Simulation summary

- TiCu2Zn in Fm-3m, cubic: GGA-PBEsol room-temperature resistivity 17.5 μΩ-cm
- Nb3Ru in Immm, orthorhombic: r²SCAN room-temperature resistivity 10.1 μΩ-cm
- V2WTa2 in R-3m, rhombohedral, using the V2WMo2 cell parameters: GGA-PBEsol room-temperature resistivity 14.3 μΩ-cm
- HfNi5Al4 in P4/mmm, tetragonal: r²SCAN room-temperature resistivity 12.1 μΩ-cm
- Ta2C in Pnnm: GGA-PBEsol room-temperature resistivity 21.3 μΩ-cm [lab value: Ta2C (hexagonal): resistivity 80 μΩ cm]
- Y2Si3 in Fdd2, orthorhombic, using the Sc2Si3 cell parameters: r²SCAN room-temperature resistivity 30.0 μΩ-cm
- HfTiCN in P2/m, monoclinic: r²SCAN room-temperature resistivity 18.9 μΩ-cm
- BaPdNiAl in R3m: GGA-PBEsol room-temperature resistivity 23.7 μΩ-cm
- Zr4CO3 in P2/m, monoclinic: GGA-PBEsol room-temperature resistivity 27.8 μΩ-cm
- Mg2ScZrAu2Cu2 in P-4m2: r²SCAN room-temperature resistivity 30.4 μΩ-cm
- Y4Ga2Al in R-3m: GGA-PBEsol (remark: doubtful) room-temperature resistivity 178.8 μΩ-cm
- YRhAuAg in Pmmm, orthorhombic: r²SCAN room-temperature resistivity 7.2 μΩ-cm
- SrAgNiZn in R3m, rhombohedral: r²SCAN (remark: doubtful) room-temperature resistivity 21.9 μΩ-cm
- ZrCuSn in P-6m2, hexagonal: r²SCAN (remark: doubtful) room-temperature resistivity 132.5 μΩ-cm
- Ti6PtGa in Pm-3, cubic: r²SCAN room-temperature resistivity 75.4 μΩ-cm
- CaAg3Ga2 in Cmmm: r²SCAN room-temperature resistivity 17.6 μΩ-cm